La7In3O2 [Cmmm], (010) surface / RPBE (remark: on (010), next to La, at a higher saddle than the lowest, with the bond at 1.25 Å) / transition-state energy for splitting N2 in RPBE: 0.49 eV
(101)-oriented ScTiCo2Si2 surface [P21/m, #11] / RPBE (remark: on (101), next to Si and Ti, at a higher saddle than the lowest, with the bond at 1.93 Å) / transition-state energy for splitting N2 in RPBE: 0.63 eV